Computed values

Ru (0001), bare, inhibitor layer of isopropanol (bound by iPrOH → C3H7O* + ½ H2), 1.57 nm² cell by r2SCAN+rVV10 (remark: this method missed its lab check on layers' densities and losses) → differential reaction energy per molecule between coverages of 0 and 0.6 nm⁻² -1.24 eV, differential reaction energy per molecule between coverages of 0.6 and 1.3 nm⁻² -1.24 eV, differential reaction energy per molecule between coverages of 1.3 and 1.9 nm⁻² -1.20 eV, differential reaction energy per molecule between coverages of 1.9 and 2.5 nm⁻² -1.21 eV, differential reaction energy per molecule between coverages of 2.5 and 3.2 nm⁻² -1.03 eV, differential reaction energy per molecule between coverages of 3.2 and 3.8 nm⁻² -0.86 eV
bare (110)-oriented tungsten surface, ordered monolayer of the carboxylic acid C11H5F17O2 (R-COOH → RCOO* + ½ H2, R = 1H,1H,2H,2H-perfluorodecyl) by BEEF-vdW on rev-vdW-DF2 geometries (remark: not checked against measurements; a small difference, which magnifies errors) → energy change per molecule added on taking the packing density from 2.36 to 2.83 per nm² (negative if energy is released) -2.9 eV
SiO₂(0001) (α-quartz, 9.7 geminal SiOH/nm²), ordered monolayer of the aminosilane C15H35NOSi (O-H* + R-SiMe2(NMe2) → O-SiMe2R* + HNMe2, R = 11-hydroxyundecyl) by BEEF-vdW on rev-vdW-DF2 geometries (remark: not checked against measurements; a small difference, which magnifies errors) → energy change per molecule added on taking the packing density from 1.95 to 2.44 per nm² (negative if energy is released) -1.1 eV, energy change per molecule added on taking the packing density from 2.44 to 3.25 per nm² (negative if energy is released) 0.8 eV
bare (111)-oriented copper surface, ordered monolayer of the phosphonic acid C10H6F17O3P (R-PO(OH)2 → RPO3H* + ½ H2, R = 1H,1H,2H,2H-perfluorodecyl) by rev-vdW-DF2 (remark: not checked against measurements; a small difference, which magnifies errors) → energy change per molecule added on taking the packing density from 2.60 to 3.04 per nm² (negative if energy is released) -4.2 eV, energy change per molecule added on taking the packing density from 3.04 to 3.64 per nm² (negative if energy is released) -2.5 eV
amorphous HfO2 with 6.7 OH per nm², inhibitor layer of pyrrole (bound by pyrrole + OH* → C4H4N* + H2O), 1.19 nm² cell by rev-vdW-DF2//r2SCAN+rVV10 (remark: r2SCAN+rVV10 missed its lab check on layers' densities and losses; one patch of a glass that a learned potential made) → differential reaction energy per molecule between coverages of 0 and 0.8 nm⁻² 0.25 eV, differential reaction energy per molecule between coverages of 0.8 and 1.7 nm⁻² 0.53 eV, differential reaction energy per molecule between coverages of 1.7 and 2.5 nm⁻² 0.70 eV
Si₃N₄ (amorphous, 4.3 F and 4.3 NH per nm² of surface), inhibitor layer of butanethiol (bound by BuSH → C4H9S* + H*, opening a bond of the surface), 1.16 nm² cell by ωB97M-V//r2SCAN+rVV10 (remark: r2SCAN+rVV10 missed its lab check on layers' densities and losses; one patch of a glass that a learned potential made; sensitive to the site; the slab has a lower form; this layer may not form) → differential reaction energy per molecule between coverages of 0 and 0.9 nm⁻² -1.66 eV, differential reaction energy per molecule between coverages of 0.9 and 1.7 nm⁻² -1.12 eV, differential reaction energy per molecule between coverages of 1.7 and 2.6 nm⁻² -0.31 eV
clean alpha-Al₂O₃ (0001), ordered monolayer of the carboxylic acid C19H38O2 (R-COOH → RCOO* + H*, R = octadecyl, H* on a surface anion) by rev-vdW-DF2 (remark: not checked against measurements; a small difference, which magnifies errors; at one density or more, a surface atom has sunk, which raises the work function, and another form may be as low) → energy change per molecule added on taking the packing density from 2.56 to 3.41 per nm² (negative if energy is released) -4.7 eV
pristine TiN(100), inhibitor layer of pentanenitrile (bound by BuCN → C5H8N* + ½ H2), 1.78 nm² cell by rev-vdW-DF2//r2SCAN+rVV10 (remark: r2SCAN+rVV10 missed its lab check on layers' densities and losses) → differential reaction energy per molecule between coverages of 0 and 0.6 nm⁻² -0.95 eV, differential reaction energy per molecule between coverages of 0.6 and 1.1 nm⁻² -1.02 eV, differential reaction energy per molecule between coverages of 1.1 and 1.7 nm⁻² -1.00 eV, differential reaction energy per molecule between coverages of 1.7 and 2.2 nm⁻² -1.13 eV, differential reaction energy per molecule between coverages of 2.2 and 2.8 nm⁻² -0.95 eV, differential reaction energy per molecule between coverages of 2.8 and 3.4 nm⁻² -0.28 eV
Mo (110), bare, inhibitor layer of ethanethiol (bound by EtSH → C2H5S* + ½ H2), 1.54 nm² cell by optB88-vdW//r2SCAN+rVV10 (remark: r2SCAN+rVV10 missed its lab check on layers' densities and losses) → differential reaction energy per molecule between coverages of 0 and 0.7 nm⁻² -2.63 eV, differential reaction energy per molecule between coverages of 0.7 and 1.3 nm⁻² -2.61 eV, differential reaction energy per molecule between coverages of 1.3 and 2.6 nm⁻² -2.56 eV, differential reaction energy per molecule between coverages of 2.6 and 3.3 nm⁻² -2.48 eV, differential reaction energy per molecule between coverages of 3.3 and 4.6 nm⁻² -2.36 eV, differential reaction energy per molecule between coverages of 4.6 and 5.2 nm⁻² -2.07 eV
bare (111)-oriented silver surface, ordered monolayer of the thiol C2H6S (R-SH → RS* + ½ H2, R = ethyl) by BEEF-vdW on rev-vdW-DF2 geometries (remark: not checked against measurements; without the metal adatoms that real thiolates bind; a small difference, which magnifies errors) → energy change per molecule added on taking the packing density from 3.97 to 4.63 per nm² (negative if energy is released) -0.5 eV, energy change per molecule added on taking the packing density from 4.63 to 5.56 per nm² (negative if energy is released) 0.4 eV
bare m-WO₃(001) surface, ordered monolayer of the carboxylic acid C19H38O2 (R-COOH → RCOO* + H*, R = octadecyl, H* on a surface anion) by optB88-vdW on rev-vdW-DF2 geometries (remark: not checked against measurements; a small difference, which magnifies errors; at one density or more, protons moved, so the layer isn't quite the equation's product) → energy change per molecule added on taking the packing density from 1.84 to 3.69 per nm² (negative if energy is released) -3.7 eV
bare wurtzite ZnO(10-10), ordered monolayer of the thiol C8H18S (R-SH → RS* + H*, R = octyl, H* on a surface anion) by BEEF-vdW on rev-vdW-DF2 geometries (remark: not checked against measurements; a small difference, which magnifies errors) → energy change per molecule added on taking the packing density from 2.98 to 3.98 per nm² (negative if energy is released) -1.7 eV, energy change per molecule added on taking the packing density from 3.98 to 4.47 per nm² (negative if energy is released) -1.8 eV
clean (101) facet of anatase-phase TiO₂, ordered monolayer of the amine C6H7N (R-NH2 → RNH2*, R = phenyl) by optB88-vdW on rev-vdW-DF2 geometries (remark: not checked against measurements; a small difference, which magnifies errors) → energy change per molecule added on taking the packing density from 2.58 to 3.45 per nm² (negative if energy is released) -1.5 eV, energy change per molecule added on taking the packing density from 3.45 to 5.17 per nm² (negative if energy is released) -0.5 eV
clean Cu₂O(111), ordered monolayer of the thiol C11H24S (R-SH → RS* + H*, R = undecyl, H* on a surface anion) by r2SCAN+rVV10 on rev-vdW-DF2 geometries (remark: not checked against measurements; a non-stoichiometric surface may be more stable; a small difference, which magnifies errors; at one density or more, the molecules pull a cation off the surface, and may etch it; at one density or more, includes a rearrangement of the surface) → energy change per molecule added on taking the packing density from 3.23 to 4.84 per nm² (negative if energy is released) -2.6 eV